According to MS2, HfZr2Ga3Al6 (Fmmm) (remark: doubtful: it includes the strain energy of another functional's geometry) has an alloy formation enthalpy from the I4/mmm parent compounds HfGaAl2 and ZrGaAl2 of 1.495 meV/atom.